First-principles data

Compound; Space group; Case; Functional; Remark; Result
Sb diffusion in bulk hcp Ru; -; -; RPBE; the same calculation in r2SCAN missed its lab check; activation energy including any defect formation 4.40 eV
bare TiN(100); -; ordered monolayer of the thiol C6HF5S (R-SH → RS* + ½ H2, R = pentafluorophenyl), 2.8 molecules per nm², 1 per cell; rev-vdW-DF2; "this kind of calculation missed its lab check; such changes were mostly too negative"; change in work function on coating 1.86 eV
vacant O site near the interface of orthorhombic-phase HfO₂(100) on amorphous Al₂O₃; -; 1.3 Å into the amorphous Al2O3 from interface 1, at a site bonded to 3 Al; DFT-r2SCAN; "one site in one model; includes a wider rearrangement of the stack; not converged with the cell's size; a lower structure may be missing; the same calculation in HSE06 missed its lab check"; effective correlation energy U (charge +1) -1.00 eV
γ-InSe (R3m) with As on 6.25% of the Se sites (1.1×10²¹ cm⁻³); -; bulk layered crystal, periodic array of neutral dopants, site beside 3 In (in its layer's lower half, along z), at the undoped r2SCAN+rVV10 lattice, site symmetry 3m, no spin-orbit coupling; r2SCAN on r2SCAN+rVV10 geometries; "not checked against measurements; another form is close in energy, and other methods may prefer it"; "spectral weight kept by the unfolded band (at the Fermi surface) 61 %; share of the band on As (at the Fermi surface) 19 %; share of the band on the replaced atom before doping (at the Fermi surface) 4.4 %"
Sb at the coincidence interface of Mo(110) with Al-terminated α-Al2O3(0001); -; one solute atom per 0.77 nm², matched at 11:4 surface cells, rotated by 7.1°, Al2O3 strained by 2.4% and -3.9%; DFT-PBEsol; "the same calculation in r2SCAN missed its lab check; an idealized interface, with no sites tried inside the Al2O3; the cell's two interfaces act on each other across the thin layer"; Rice-Wang change in the work of separation per solute atom (negative if embrittling) (solute on the Mo fracture surface) -2.44 eV
the reaction SiH3CH3* → CH3* + SiH3* on Ni-terminated δ-Ni2Si(100) (axes b < a < c) precovered with 5.7 CO per nm²; -; 1.05 nm² cell; rev-vdW-DF2; "this method missed its lab check on clean surfaces' barriers; the layer rearranges into a higher form than its reference, and a lower one may exist; only an estimate, as no saddle converged"; "activation barrier from the adsorbed reactant 1.81 eV; reverse activation barrier from the separately adsorbed products 1.44 eV; energy of the transition state relative to the gas-phase reactant 0.42 eV"
beta-Si₃N₄; -; P_Si–B_Si, charge +1, C1 symmetry, atom: the defect's P, with 4 N as neighbours; DFT-r2SCAN; the defect has a further local mode, which wasn't calculated; "on-site force constant (stiffest axis, with all other atoms held) 47.3 eV/Å²; on-site force constant (middle axis, with all other atoms held) 44.4 eV/Å²; on-site force constant (softest axis, with all other atoms held) 40.1 eV/Å²"
surface reaction SiF₄* → SiF₃* + F* on CsCl-type RuSi (110), Ru/Si-terminated, carrying 12.3 F per nm² beforehand; -; 0.97 nm² cell; rev-vdW-DF2; "the layer has a lower arrangement that the search missed; the surface itself rearranges; counts from the reactant's rearranged layer; may include a further rebuilding of the surface"; "F-Si distance in the transition state (breaking bond) 1.88 Å; magnitude of the transition state's imaginary frequency (rigid slab) 151 cm-1; net Bader charge on the adsorbate in the transition state -0.45 e; zero-point correction to the forward barrier -0.04 eV"
3C-SiC; -; B_Si–Al_Si, in its lowest form at each charge; DFT-HSE06; not checked against measurements; "transition level above the valence band top at a hydrostatic volume change of -1.5% (0/-1) 0.478 eV; transition level above the valence band top at a hydrostatic volume change of +1.5% (0/-1) 0.535 eV; transition level above the valence band top at -2% biaxial strain in the (001) plane in the most favourable orientation (0/-1) 0.490 eV; transition level above the valence band top at +2% biaxial strain in the (001) plane in the most favourable orientation (0/-1) 0.456 eV; transition level above the valence band top at -1% strain under uniaxial stress along [110] in the most favourable orientation (0/-1) 0.461 eV; transition level above the valence band top at +1% strain under uniaxial stress along [110] in the most favourable orientation (0/-1) 0.491 eV"
single iron adatom at a close-packed step of Rh(100); -; -; transition-state theory on PBEsol; "the same calculation in r2SCAN+rVV10 missed its lab check on barriers; the prefactor is assumed, and may be tenfold off"; "rate per path of descending the step by exchange (25 °C) 2.9e-06 s⁻¹; rate per path of descending the step by exchange (100 °C) 0.012 s⁻¹; rate per path of descending the step by exchange (250 °C) 180 s⁻¹; rate per path of descending the step by exchange (400 °C) 35000 s⁻¹"
adsorbed SiHI₂ on Si-terminated CoSi₂(111) carrying 9.0 pre-adsorbed Cl per nm²; -; 1.12 nm² cell; optB88-vdW//rev-vdW-DF2; "the same calculation in rev-vdW-DF2 missed its lab check on clean surfaces; an adsorbed state may be short-lived; may include a further rebuilding of the surface"; change in adsorption energy from the clean surface (positive if weaker) 2.42 eV
wurtzite GaN; #186; Mn_Ga–Mg_Ga, charge +1, spin 1, about Cs symmetry, nucleus: Ga with 4 N at 1.93 to 2.05 Å, 3.19 Å from the atom with the most spin; DFT-HSE06; -; "quadrupole coupling eQVzz/h of ⁶⁹Ga 28.4 MHz; field-gradient asymmetry η 0.02; net spin on the atom (in its Voronoi cell) 0.007 electrons; net s spin on the atom (in its PAW sphere) 0.003 electrons; net p spin on the atom (in its PAW sphere) 0.005 electrons; net d spin on the atom (in its PAW sphere) -0.001 electrons"